Calculated properties

La2Sn2O7 [Fd-3m] was studied in r2SCAN (on a learned potential's structures, which DFT didn't relax again where its forces were small, with any size correction from that potential's own relaxations), where its 3D migration barrier of interstitial H equals 0.743 eV. Within r²SCAN, half-Heusler ScPdBi(100) surface is found to have a r²SCAN adsorption energy E_ads of molecularly adsorbed H2S of -0.75 eV. Within r²SCAN, tetragonal Nb3Ru5B2 [No. 127] is found to have a volume of 13 Å3/atom. LiTiVO4 [Imma] was studied in r2SCAN+U+rVV10, where its shear modulus equals 72 GPa and its Young's modulus equals 183 GPa. monoclinic MoAs2O7 [No. 14] was studied in r2SCAN+D4, where its calculated density equals 4.22 g/cm3 and its E_compound − E_competing phases equals 4 meV per atom. A neutral Se-site vacancy (V(Se)) in trigonal In5As3Se3 [No. 157] was studied in r²SCAN, where its change in total cell magnetization due to one vacancy equals 0.00 Bohr magnetons. Within HSE, MgCdSn2P4 [I-4] is found to have a calculated minimum direct energy gap of 1.67 eV. Within r2SCAN+U, the (100) surface plane of cadmium ferrite (CdFe2O4) is found to have a ΔE_ads(CO) at a metal/metalloid cation site of -0.47 eV. Gd6WO12 [R-3] was studied in r²SCAN, where its magnetization M equals 0.0 μ_B/atom. rhombohedral ScMoN2(10-14) surface [No. 166] was studied in r²SCAN, where its work function equals 2.4 eV. Within the RPA on the rivals' mixture (on r2SCAN's orbitals), orthorhombic LaSc2Si4 [No. 71] is found to have a RPA energy with respect to decomposition products of 25 meV per atom. A neutral Cd-site vacancy (V(Cd)) in monoclinic CdZn2Te3 [No. 9] (cadmium-rich environment) was studied in r2SCAN+rVV10, where its E_form equals 2.6 eV. Within r²SCAN, hexagonal HoGa3(10-12) surface [No. 194] is found to have a γ_surf of 1.1 J/m2. orthorhombic ScGe2(131) surface [No. 63] was studied in GGA-PBEsol, where its γ_surf equals 1.2 J/m2. cubic ordered Ba0.5Ca0.5TiO3 [No. 225] was studied in r²SCAN, where its volume equals 12 Å3/atom. monoclinic LiCa7V8O16 [No. 12] was studied in r²SCAN, where its bulk elastic modulus equals 151 GPa. Within r2SCAN+rVV10, In16As15P [I-43m] is found to have a magnetization M of 0.0 μ_B/atom. tetragonal Ti8NiCu3 [No. 123] was studied in r²SCAN (remark: the magnetic order is undecided), where its magnetization M equals 0.0 μ_B/atom. tetragonal Ti2Si [No. 140] was studied in DFT-LDA, where its bulk elastic modulus equals 156 GPa. rhombohedral Pt2Au3 [No. 166] was studied in r²SCAN, where its magnetization M equals 0.0 μ_B/atom. Within r²SCAN, the (112) surface of HfTiIr [Imma] is found to have a γ_surf of 2.5 J/m2. Within HSE, tetragonal CoO2 [No. 87] is found to have a calculated minimum direct energy gap of 1.92 eV. The (011) surface of Pd4PbAs3 [Imm2] was studied in r²SCAN, where its γ_surf equals 0.7 J/m2. Within r²SCAN, hexagonal Nb4GaC3 [No. 194] is found to have a magnetization M of 0.0 μ_B/atom.